Calculated properties

With DD-r2SCAN, we obtain for a substitutional gold impurity at the hafnium site in baddeleyite-type HfO₂ (lowest-energy configuration for each charge state) (remark: not checked against measurements) an ε(-1/+1) − E_v of 1.78 eV, a pressure derivative of the (+1/-1) level position above the valence-band maximum of 13 meV/GPa and a pressure coefficient of the energy separation from the (+1/-1) level up to the CBM of -6 meV/GPa.